DFT results

Crystal; Symmetry; Method; Refractive index for light polarised along the slowest principal axis; max. principal BEC of Zr [e]
Ra2ZrSe4; I4/mmm; derived from perturbation theory for the dielectric response (r2SCAN); 2.81; 8.56